Relaxed structures from a DFT study of the etch step (*O)2(*S)SiF + HF(g) + NH3(g) → (*O)(*S)SiF2 + *OH + NH3(g) (HF breaking the Si-O back bond, with NH3 as the proton's relay; S in place of one of the site's O neighbours) on α-cristobalite SiO2(101) with 4.9 single silanols per nm²

They can include metastable forms and reference structures, such as a clean host or a free molecule. Learned potentials proposed many of the starting structures, and made any amorphous part.

A slab (F2H19NO62SSi32), relaxed in r2SCAN+rVV10 with the first 40 atoms held:
117
Lattice="12.8567 0 0 -2.0524 12.6918 0 0 0 25" pbc="T T F"
H 7.08 2.814 6
H 3.353 5.987 6
H -0.375 9.16 6
H 8.755 12.333 6
H 1.73 0.184 6.474
H 10.859 3.357 6.474
H 7.132 6.53 6.474
H 3.405 9.703 6.474
O 5.86 1.102 7.332
O 2.133 4.275 7.332
O 11.262 7.448 7.332
O 7.535 10.621 7.332
Si 6.589 2.542 7.355
Si 2.862 5.715 7.355
Si -0.866 8.888 7.355
Si 8.264 12.061 7.355
Si 2.254 0.295 7.843
O 9.267 0.518 7.774
Si 11.383 3.467 7.843
O 5.539 3.691 7.774
Si 7.656 6.64 7.843
O 1.812 6.864 7.774
Si 3.929 9.813 7.843
O 10.941 10.037 7.774
O 0 2.816 7.898
O 9.129 5.989 7.898
O 5.402 9.162 7.898
O 1.675 12.335 7.898
Si 5.232 0.017 8.345
O 2.383 1.84 8.29
Si 1.505 3.19 8.345
O 11.512 5.013 8.29
Si 10.634 6.363 8.345
O 7.785 8.186 8.29
Si 6.907 9.536 8.345
O 4.058 11.358 8.29
O 7.806 2.577 8.414
O 4.078 5.75 8.414
O 0.351 8.923 8.414
O 9.481 12.096 8.414
Si 10.779 11.238 8.849
Si 9.102 1.713 8.854
O 10.405 2.669 8.866
Si 5.377 4.89 8.853
O 6.679 5.846 8.863
Si 1.65 8.063 8.858
O 2.953 9.021 8.862
O -0.774 12.192 8.863
O 5.21 0.644 9.833
O 1.565 3.94 9.766
O 10.666 7.019 9.818
O 6.928 10.17 9.827
O 5.219 4.284 10.35
O 10.558 10.673 10.342
O 8.918 1.125 10.367
O 1.469 7.491 10.356
O 0.357 2.193 11.195
Si 0.972 3.684 11.232
Si 4.586 0.441 11.306
O 9.132 5.493 11.286
Si 10.008 6.853 11.275
O 5.518 8.522 11.311
Si 6.288 9.939 11.285
O 1.783 11.713 11.4
O -0.141 4.795 11.598
O 9.061 8.109 11.607
O 5.262 11.158 11.59
O 3.603 1.672 11.656
Si 9.608 1.454 11.797
Si -1.72 10.876 11.842
O 11.094 0.856 11.887
Si 5.738 4.512 11.866
Si 1.969 7.699 11.889
O 9.692 3.049 12.016
O -0.292 10.154 11.976
O 7.209 3.884 12.131
O 3.439 7.059 12.091
O 5.837 6.077 12.213
O -1.495 12.44 12.183
Si 12.629 1.149 12.286
O 2.17 3.814 12.304
Si 8.75 4.326 12.336
O 2.089 9.255 12.278
O 5.824 0.494 12.364
O 11.176 6.801 12.392
Si 4.975 7.437 12.396
O 7.451 10.012 12.401
Si 1.198 10.601 12.446
Si -0.363 5.928 12.74
Si 3.365 2.832 12.77
O 0.92 6.9 12.837
Si 8.802 9.21 12.769
Si 4.949 12.178 12.792
O 4.739 3.718 12.882
O 10.064 10.213 12.86
S 8.655 0.581 13.502
O -0.093 1.808 13.766
O 8.979 4.8 13.873
O 5.123 8.003 13.901
O 1.145 11.135 13.947
H 0.807 1.808 14.135
F 4.489 11.356 14.058
O 2.896 2.233 14.186
H 9.903 4.877 14.154
O -0.743 5.205 14.153
H 6.005 8.207 14.23
O 8.466 8.51 14.196
H -0.309 4.368 14.35
H 1.721 11.814 14.358
H 5.758 2.961 14.458
H 3.429 1.478 14.589
H 9.114 7.92 14.587
H 7.034 1.934 14.679
F 4.425 0.484 15.073
H 5.393 1.373 15.108
N 6.14 2.24 15.075
H 6.294 2.629 15.998

A slab (F2H19NO62SSi32), relaxed in r2SCAN+rVV10 with the first 40 atoms held:
117
Lattice="12.8567 0 0 -2.0524 12.6918 0 0 0 25" pbc="T T F"
H 7.08 2.814 6
H 3.353 5.987 6
H -0.375 9.16 6
H 8.755 12.333 6
H 1.73 0.184 6.474
H 10.859 3.357 6.474
H 7.132 6.53 6.474
H 3.405 9.703 6.474
O 5.86 1.102 7.332
O 2.133 4.275 7.332
O 11.262 7.448 7.332
O 7.535 10.621 7.332
Si 6.589 2.542 7.355
Si 2.862 5.715 7.355
Si -0.866 8.888 7.355
Si 8.264 12.061 7.355
Si 2.254 0.295 7.843
O 9.267 0.518 7.774
Si 11.383 3.467 7.843
O 5.539 3.691 7.774
Si 7.656 6.64 7.843
O 1.812 6.864 7.774
Si 3.929 9.813 7.843
O 10.941 10.037 7.774
O 0 2.816 7.898
O 9.129 5.989 7.898
O 5.402 9.162 7.898
O 1.675 12.335 7.898
Si 5.232 0.017 8.345
O 2.383 1.84 8.29
Si 1.505 3.19 8.345
O 11.512 5.013 8.29
Si 10.634 6.363 8.345
O 7.785 8.186 8.29
Si 6.907 9.536 8.345
O 4.058 11.358 8.29
O 7.806 2.577 8.414
O 4.078 5.75 8.414
O 0.351 8.923 8.414
O 9.481 12.096 8.414
Si 5.371 4.89 8.849
Si 10.779 11.238 8.85
Si 9.102 1.716 8.859
O 10.406 2.67 8.869
O 6.68 5.839 8.866
Si 1.65 8.063 8.854
O 2.954 9.021 8.862
O -0.774 12.192 8.863
O 5.225 0.64 9.834
O 1.559 3.939 9.766
O 10.691 6.996 9.827
O 6.95 10.152 9.838
O 5.149 4.292 10.337
O 1.464 7.483 10.345
O 10.562 10.676 10.346
O 8.919 1.159 10.386
O 0.41 2.16 11.204
Si 1.002 3.663 11.242
Si 4.615 0.406 11.308
O 9.171 5.449 11.295
Si 10.068 6.796 11.294
O 5.574 8.44 11.284
Si 6.325 9.867 11.293
O 1.811 11.678 11.378
O -0.122 4.747 11.641
O 9.101 8.045 11.621
O 5.284 11.065 11.625
O 3.627 1.622 11.683
Si 9.61 1.444 11.826
Si 5.73 4.461 11.834
Si -1.698 10.867 11.841
O 11.107 0.868 11.866
O 7.202 3.8 11.945
Si 1.991 7.678 11.868
O 3.459 7.016 12.027
O -0.271 10.14 11.958
O 9.666 3.021 12.167
O 5.858 6.014 12.246
O -1.493 12.424 12.21
Si 12.64 1.141 12.291
O 2.225 3.794 12.284
Si 8.694 4.303 12.324
O 2.125 9.234 12.261
O 5.86 0.432 12.359
O 11.22 6.73 12.418
Si 4.987 7.379 12.37
O 7.478 9.9 12.427
Si 1.225 10.572 12.429
Si 3.389 2.796 12.781
Si -0.297 5.886 12.793
O 0.953 6.903 12.829
Si 8.867 9.148 12.774
Si 4.97 12.108 12.805
O 4.778 3.659 12.886
O 10.093 10.19 12.863
S 8.692 0.486 13.509
O -0.124 1.808 13.769
O 8.762 4.797 13.869
O 5.078 7.973 13.871
O 1.168 11.106 13.929
H 0.77 1.871 14.145
H 8.735 5.739 14.062
F 4.498 11.307 14.082
O 2.902 2.214 14.197
H 5.927 8.265 14.214
O 8.668 8.379 14.202
H -0.652 4.269 14.286
O -0.451 5.209 14.25
H 1.737 11.788 14.345
H 5.81 2.892 14.44
H 3.423 1.452 14.596
H 7.067 1.848 14.7
H 9.269 8.613 14.913
F 4.432 0.443 15.067
H 5.407 1.316 15.1
N 6.17 2.172 15.071
H 6.31 2.57 15.992

A slab (F2H19NO62SSi32), relaxed in r2SCAN+rVV10 with the first 40 atoms held:
117
Lattice="12.8567 0 0 -2.0524 12.6918 0 0 0 25" pbc="T T F"
H 7.08 2.814 6
H 3.353 5.987 6
H -0.375 9.16 6
H 8.755 12.333 6
H 1.73 0.184 6.474
H 10.859 3.357 6.474
H 7.132 6.53 6.474
H 3.405 9.703 6.474
O 5.86 1.102 7.332
O 2.133 4.275 7.332
O 11.262 7.448 7.332
O 7.535 10.621 7.332
Si 6.589 2.542 7.355
Si 2.862 5.715 7.355
Si -0.866 8.888 7.355
Si 8.264 12.061 7.355
Si 2.254 0.295 7.843
O 9.267 0.518 7.774
Si 11.383 3.467 7.843
O 5.539 3.691 7.774
Si 7.656 6.64 7.843
O 1.812 6.864 7.774
Si 3.929 9.813 7.843
O 10.941 10.037 7.774
O 0 2.816 7.898
O 9.129 5.989 7.898
O 5.402 9.162 7.898
O 1.675 12.335 7.898
Si 5.232 0.017 8.345
O 2.383 1.84 8.29
Si 1.505 3.19 8.345
O 11.512 5.013 8.29
Si 10.634 6.363 8.345
O 7.785 8.186 8.29
Si 6.907 9.536 8.345
O 4.058 11.358 8.29
O 7.806 2.577 8.414
O 4.078 5.75 8.414
O 0.351 8.923 8.414
O 9.481 12.096 8.414
Si 5.377 4.892 8.834
Si 9.097 1.714 8.856
O 10.406 2.664 8.866
O 6.678 5.846 8.866
Si 1.648 8.063 8.853
O 2.952 9.02 8.863
Si 10.78 11.239 8.853
O -0.774 12.195 8.862
O 5.23 0.655 9.829
O 1.603 3.879 9.798
O 10.672 7.032 9.812
O 6.926 10.151 9.841
O 5.196 4.237 10.301
O 1.453 7.477 10.345
O 8.871 1.15 10.371
O 10.587 10.689 10.356
O 0.281 2.198 11.24
Si 4.584 0.397 11.281
Si 1.003 3.64 11.267
O 9.196 5.466 11.271
Si 10.05 6.841 11.285
O 5.495 8.545 11.346
Si 6.331 9.924 11.325
O 1.767 11.669 11.274
O -0.05 4.805 11.611
O 3.593 1.615 11.666
O 9.081 8.066 11.655
O 5.334 11.167 11.655
O 11.038 0.763 11.815
Si 9.578 1.436 11.801
Si 5.79 4.487 11.774
Si 2.005 7.661 11.859
Si -1.729 10.889 11.871
O 7.255 3.841 11.995
O 3.471 7.011 12.008
O -0.284 10.19 12.03
O 9.751 3.026 12.058
O 5.896 6.053 12.098
O 2.131 9.23 12.232
O -1.524 12.452 12.246
Si 12.541 1.128 12.295
Si 8.784 4.3 12.304
O 5.772 0.416 12.382
O 2.182 3.682 12.377
O 11.244 6.783 12.369
Si 5.004 7.384 12.368
O 7.493 9.948 12.434
Si 1.243 10.574 12.362
Si 3.467 2.789 12.775
O 4.797 3.73 12.825
Si -0.303 5.924 12.76
Si 8.849 9.155 12.846
Si 4.96 12.19 12.832
O 0.985 6.894 12.856
O 10.076 10.207 12.874
S 8.576 0.7 13.541
O -0.208 1.72 13.803
O 8.992 4.748 13.848
O 5.181 7.824 13.904
O 1.355 11.2 13.854
H -0.403 2.651 13.962
F 4.459 11.373 14.103
O -0.57 5.154 14.169
H 8.423 5.48 14.194
O 3.383 2.229 14.292
O 8.775 8.492 14.302
H 2.201 11.111 14.304
H 5.898 7.356 14.38
H 2.678 1.61 14.507
H 5.657 3.788 14.524
H 11.374 5.199 14.478
H 8.154 7.776 14.525
F 7.21 6.349 14.859
H 7.19 3.439 15.051
H 6.675 5.072 15.131
N 6.369 4.016 15.231
H 6.004 3.816 16.156

A slab (FH15O62SSi32), relaxed in r2SCAN+rVV10 with the first 40 atoms held:
111
Lattice="12.8567 0 0 -2.0524 12.6918 0 0 0 25" pbc="T T F"
H 7.08 2.814 6
H 3.353 5.987 6
H -0.375 9.16 6
H 8.755 12.333 6
H 1.73 0.184 6.474
H 10.859 3.357 6.474
H 7.132 6.53 6.474
H 3.405 9.703 6.474
O 5.86 1.102 7.332
O 2.133 4.275 7.332
O 11.262 7.448 7.332
O 7.535 10.621 7.332
Si 6.589 2.542 7.355
Si 2.862 5.715 7.355
Si -0.866 8.888 7.355
Si 8.264 12.061 7.355
Si 2.254 0.295 7.843
O 9.267 0.518 7.774
Si 11.383 3.467 7.843
O 5.539 3.691 7.774
Si 7.656 6.64 7.843
O 1.812 6.864 7.774
Si 3.929 9.813 7.843
O 10.941 10.037 7.774
O 0 2.816 7.898
O 9.129 5.989 7.898
O 5.402 9.162 7.898
O 1.675 12.335 7.898
Si 5.232 0.017 8.345
O 2.383 1.84 8.29
Si 1.505 3.19 8.345
O 11.512 5.013 8.29
Si 10.634 6.363 8.345
O 7.785 8.186 8.29
Si 6.907 9.536 8.345
O 4.058 11.358 8.29
O 7.806 2.577 8.414
O 4.078 5.75 8.414
O 0.351 8.923 8.414
O 9.481 12.096 8.414
Si 5.377 4.892 8.848
Si 9.097 1.715 8.859
O 10.406 2.665 8.867
O 6.678 5.849 8.863
Si 1.649 8.063 8.85
O 2.953 9.019 8.865
Si 10.779 11.238 8.854
O -0.774 12.192 8.864
O 5.223 0.65 9.829
O 1.589 3.876 9.799
O 10.701 7.032 9.807
O 6.914 10.164 9.834
O 5.197 4.297 10.338
O 1.457 7.47 10.341
O 8.868 1.16 10.377
O 10.571 10.678 10.355
O 0.29 2.167 11.239
O 9.207 5.43 11.215
Si 4.563 0.391 11.276
Si 0.997 3.62 11.27
Si 10.055 6.806 11.259
O 5.555 8.482 11.321
Si 6.307 9.914 11.304
O 1.764 11.648 11.267
O -0.076 4.775 11.613
O 9.072 8.032 11.604
O 3.559 1.594 11.653
O 5.266 11.104 11.656
O 11.028 0.775 11.823
Si 9.556 1.422 11.823
Si 5.757 4.466 11.846
Si 1.983 7.653 11.861
Si -1.742 10.855 11.872
O 7.246 3.858 11.995
O 3.454 7.005 12.04
O -0.294 10.164 12.02
O 9.71 3.008 12.13
O 2.115 9.216 12.243
Si 12.536 1.112 12.301
Si 8.766 4.31 12.297
O 5.855 6.029 12.255
O -1.564 12.412 12.27
O 5.753 0.396 12.375
O 2.168 3.676 12.377
O 11.22 6.755 12.375
Si 4.988 7.388 12.366
O 7.486 9.963 12.401
Si 1.229 10.567 12.36
Si 3.438 2.753 12.794
O 4.769 3.667 12.835
Si -0.32 5.895 12.76
O 0.963 6.876 12.848
Si 8.815 9.121 12.773
Si 4.927 12.158 12.827
O 10.078 10.12 12.871
S 8.58 0.605 13.533
O -0.188 1.696 13.81
O 9.026 4.874 13.804
O 5.192 8.048 13.843
O 1.297 11.186 13.853
H -0.385 2.624 13.981
H 8.692 5.753 14.02
F 4.409 11.341 14.094
O -0.573 5.146 14.181
O 8.57 8.328 14.173
O 3.258 2.138 14.274
H 2.161 11.31 14.258
H 2.458 1.635 14.453
H 11.362 5.125 14.462
H 4.662 7.714 14.569
H 7.698 8.46 14.56

A slab (F2H19NO62SSi32), relaxed in r2SCAN+rVV10 with the first 40 atoms held:
117
Lattice="12.8567 0 0 -2.0524 12.6918 0 0 0 25" pbc="T T F"
H 7.08 2.814 6
H 3.353 5.987 6
H -0.375 9.16 6
H 8.755 12.333 6
H 1.73 0.184 6.474
H 10.859 3.357 6.474
H 7.132 6.53 6.474
H 3.405 9.703 6.474
O 5.86 1.102 7.332
O 2.133 4.275 7.332
O 11.262 7.448 7.332
O 7.535 10.621 7.332
Si 6.589 2.542 7.355
Si 2.862 5.715 7.355
Si -0.866 8.888 7.355
Si 8.264 12.061 7.355
Si 2.254 0.295 7.843
O 9.267 0.518 7.774
Si 11.383 3.467 7.843
O 5.539 3.691 7.774
Si 7.656 6.64 7.843
O 1.812 6.864 7.774
Si 3.929 9.813 7.843
O 10.941 10.037 7.774
O 0 2.816 7.898
O 9.129 5.989 7.898
O 5.402 9.162 7.898
O 1.675 12.335 7.898
Si 5.232 0.017 8.345
O 2.383 1.84 8.29
Si 1.505 3.19 8.345
O 11.512 5.013 8.29
Si 10.634 6.363 8.345
O 7.785 8.186 8.29
Si 6.907 9.536 8.345
O 4.058 11.358 8.29
O 7.806 2.577 8.414
O 4.078 5.75 8.414
O 0.351 8.923 8.414
O 9.481 12.096 8.414
Si 9.102 1.714 8.856
O 10.406 2.669 8.867
Si 5.375 4.892 8.853
O 6.68 5.845 8.865
Si 1.648 8.064 8.854
O 2.954 9.019 8.863
Si 10.779 11.237 8.851
O -0.774 12.193 8.862
O 5.218 0.633 9.839
O 1.573 3.935 9.768
O 10.654 7.014 9.82
O 6.951 10.163 9.827
O 1.442 7.494 10.349
O 10.571 10.672 10.345
O 8.918 1.13 10.372
O 5.198 4.31 10.357
O 0.373 2.164 11.178
Si 0.982 3.659 11.231
Si 4.599 0.408 11.311
O 9.16 5.472 11.311
Si 10.025 6.841 11.292
O 5.522 8.5 11.285
Si 6.316 9.908 11.28
O 1.802 11.675 11.391
O -0.133 4.759 11.605
O 9.067 8.085 11.639
O 5.277 11.122 11.575
O 3.617 1.634 11.675
Si 9.61 1.443 11.805
Si -1.712 10.864 11.85
O 11.098 0.85 11.883
Si 5.731 4.504 11.872
Si 1.962 7.671 11.874
O 3.44 7.032 12.02
O -0.28 10.143 11.984
O 9.68 3.03 12.064
O 7.201 3.863 12.084
O -1.488 12.428 12.197
Si 12.636 1.137 12.279
O 2.181 3.778 12.304
Si 8.733 4.313 12.349
O 5.831 6.061 12.277
O 2.101 9.221 12.302
O 5.834 0.443 12.375
O 11.213 6.785 12.382
Si 4.965 7.422 12.366
O 7.46 9.971 12.408
Si 1.212 10.577 12.449
Si 3.374 2.801 12.78
Si -0.348 5.894 12.751
O 0.944 6.86 12.837
Si 8.825 9.187 12.809
Si 4.97 12.133 12.782
O 4.745 3.693 12.886
O 10.073 10.206 12.862
S 8.666 0.533 13.505
O -0.091 1.822 13.75
O 8.853 4.778 13.896
O 5.192 7.988 13.874
O 1.193 11.115 13.949
F 4.518 11.252 14.026
H 0.801 1.81 14.135
H 4.739 8.796 14.136
O 2.912 2.208 14.2
H 9.723 5.048 14.218
O -0.705 5.168 14.162
H -0.391 4.264 14.281
O 8.664 8.519 14.27
H 1.748 11.819 14.347
H 5.784 2.961 14.447
H 7.801 8.15 14.481
H 3.451 1.456 14.598
H 7.064 1.935 14.656
F 4.473 0.462 15.059
H 5.436 1.377 15.1
N 6.175 2.241 15.06
H 6.34 2.633 15.981
